ωB97M-V//r2SCAN+rVV10 with a CCSD(T) cluster correction gives the reaction SiH4(g) + Cl* → H* + SiH3Cl(g) (exchange with a surface group; the two bonds swap partners) at a surface Si atom on Cl-passivated Si(001)-(2×1) with +3.0% biaxial in-plane strain (2.51 nm² cell) (remark: not checked against measurements) an adsorption energy before reaction, E(adsorbed) − E(separated) of -0.15 eV, an E(separated products) − E(separated reactants) of -0.02 eV, a product-complex energy relative to the separated reactants (products adsorbed, not yet desorbed) of -0.24 eV and a desorption energy of the volatile product of 0.22 eV.